Formula & Case & Theory & Remark & Ga-N bond length of the newly formed bond in the product [Å] \\
\hline
otherwise clean (10-10)-oriented InN surface & reaction Ga(CH3)3(g) + NH2* → NH(Ga(CH3)2)* + CH4(g) (exchange with a surface group; the two bonds swap partners) at a surface In atom, adjacent N-H group, surface supercell of 1.61 nm² & r2SCAN+rVV10 & the surface rearranged as it relaxed & 1.89 \\